Relaxed structures from a DFT study of C on N's site next to S on N's site in AlN (P63mc)

They can include metastable forms, forms that only their symmetry keeps from distorting, and reference structures, such as a clean host or a free molecule. Many lattices were held, and may come from another functional. Learned potentials proposed many of the starting structures, and made any amorphous part.

A supercell with the defect (80 Al, 1 C, 78 N and 1 S atoms), relaxed in r2SCAN:
160
Lattice="-12.4285 0 0 6.2142 -5.3817 9.9579 -1.5536 13.4542 0" pbc="T T T"
Al -12.433 1.791 0.001
Al -9.322 1.799 0.004
Al -6.213 1.791 0.003
Al -3.104 1.797 0.006
Al -4.658 4.483 0.001
Al -1.553 4.486 0.004
Al -1.548 9.862 0.004
Al -12.431 12.562 0.001
Al -9.324 12.562 0.003
S -9.32 7.178 1.817
N -10.887 -0.883 1.897
N -7.771 -0.892 1.903
N -4.642 -0.884 1.888
N -1.556 -0.905 1.892
N -9.322 1.795 1.9
N -6.207 1.773 1.903
N -3.102 1.797 1.908
N -0.012 1.771 1.898
N -10.906 4.429 1.87
N -7.742 4.442 1.897
N -4.656 4.48 1.907
N -1.556 4.485 1.908
N -6.168 7.168 1.895
N -3.109 7.182 1.89
N -0.056 7.174 1.87
N -10.896 9.912 1.9
N -7.746 9.915 1.897
N -4.663 9.863 1.888
N -1.55 9.865 1.9
Al -10.879 0.901 2.488
Al -7.773 0.899 2.49
Al -4.647 0.896 2.488
Al -1.559 0.881 2.489
Al -6.193 3.549 2.49
Al -0.019 3.547 2.494
Al -9.332 3.587 2.505
Al -3.101 3.584 2.5
Al -4.622 6.279 2.492
Al -1.586 6.286 2.497
Al -6.209 8.972 2.49
Al -3.107 8.974 2.483
Al -0.004 8.961 2.505
Al -10.899 11.7 2.495
Al -7.744 11.706 2.482
Al -4.658 11.653 2.475
Al -1.556 11.658 2.482
Al -11.12 6.134 2.62
Al -7.539 6.145 2.599
Al -9.32 9.239 2.6
N -9.324 -1.793 4.392
N -6.207 -1.783 4.381
N -3.11 -1.8 4.374
N -0.003 -1.791 4.381
N -7.766 0.886 4.385
N -4.655 0.901 4.396
N -1.562 0.885 4.396
N 1.556 0.886 4.385
N -0.011 3.55 4.385
N -9.309 3.554 4.399
N -6.216 3.587 4.384
N -3.105 3.59 4.404
N -7.71 6.267 4.438
N -4.658 6.286 4.387
N -1.588 6.292 4.39
N -9.301 9.028 4.439
N -6.213 8.972 4.392
N -3.113 8.974 4.387
N -0.019 8.996 4.399
C 1.536 6.266 4.475
Al -7.767 -0.902 4.977
Al -4.654 -0.9 4.964
Al -1.557 -0.912 4.961
Al 1.549 -0.902 4.98
Al -9.319 1.777 4.981
Al -6.223 1.794 4.964
Al -3.103 1.797 4.981
Al 0.003 1.779 4.969
Al -7.778 4.467 5.009
Al -4.667 4.494 4.967
Al -1.532 4.499 4.966
Al 1.553 4.456 5.019
Al -9.315 7.179 4.99
Al -6.189 7.189 5.014
Al -3.114 7.183 4.988
Al -0.02 7.189 5.02
Al -7.743 9.889 5.01
Al -4.659 9.868 4.977
Al -1.563 9.875 4.98
Al 1.534 9.868 5.011
N -6.204 -3.582 6.897
N -3.107 -3.589 6.878
N -0.006 -3.584 6.883
N 3.104 -3.585 6.9
N -7.766 -0.903 6.875
N -4.661 -0.914 6.855
N -1.553 -0.92 6.854
N 1.553 -0.902 6.88
N -6.23 1.799 6.855
N -3.105 1.795 6.913
N 0.013 1.787 6.861
N 3.11 1.781 6.88
N 1.556 4.44 6.928
N -7.77 4.479 6.898
N -4.676 4.5 6.859
N -1.535 4.5 6.863
N -9.29 7.192 6.906
N -6.206 7.184 6.901
N -3.114 7.179 6.887
N -0.031 7.201 6.928
Al -4.7 0.874 7.402
Al -1.514 0.866 7.403
Al -3.105 3.641 7.4
Al 1.554 6.276 7.401
Al -6.217 -1.795 7.472
Al -3.106 -1.799 7.46
Al 0.002 -1.8 7.468
Al 3.108 -1.793 7.475
Al -7.772 0.89 7.462
Al 1.56 0.892 7.466
Al -6.214 3.588 7.466
Al -0.002 3.577 7.474
Al 3.11 3.572 7.486
Al -7.763 6.28 7.48
Al -4.661 6.286 7.477
Al -1.558 6.289 7.48
Al -6.21 8.975 7.483
Al -3.108 8.972 7.473
Al -0.007 8.979 7.488
Al 3.111 8.972 7.479
N -4.695 0.875 9.286
N -1.516 0.87 9.29
N -3.109 3.635 9.289
N 1.554 6.275 9.343
N -4.659 -4.479 9.377
N -1.555 -4.48 9.373
N 1.555 -4.473 9.383
N 4.659 -4.482 9.377
N -6.221 -1.797 9.364
N -3.106 -1.789 9.361
N 0.003 -1.797 9.37
N 3.109 -1.791 9.375
N 1.557 0.892 9.366
N 4.657 0.891 9.357
N -6.204 3.585 9.365
N -0.014 3.577 9.378
N 3.115 3.58 9.38
N -7.761 6.274 9.378
N -4.662 6.285 9.373
N -1.559 6.284 9.378
Al -3.104 1.797 9.54
Al -4.668 -0.902 9.942
Al -1.55 -0.902 9.947
Al -6.22 1.788 9.941
Al 0.004 1.785 9.947
Al -1.557 4.492 9.949
Al 1.553 4.486 9.938
Al 0.011 7.177 9.937
Al 3.102 7.169 9.942
Al 3.11 1.79 9.954
Al -4.661 4.492 9.95
